crystal & theory & enthalpy of formation [eV per atom] & measured \\
\hline
wurtzite cadmium oxide & r2SCAN meta-GGA & -1.18 & CdO (monteponite, Fm-3m): formation enthalpy -1.338 eV/atom \\
B2 ScMg & r2SCAN meta-GGA & -0.04 & - \\